Simulation summary

Formula  System  Functional  Remark  Electric quadrupole interaction constant C_Q(⁶⁷Zn) [MHz]
amorphous Ga-Zn oxide (Ga:Zn = 1:5)  Zn atom (bonded to 4 O at 1.91 to 2.16 Å), defect-free, quenched sample 3  LAK on r2SCAN geometries  such values missed their lab check; a learned potential made the glass  21.4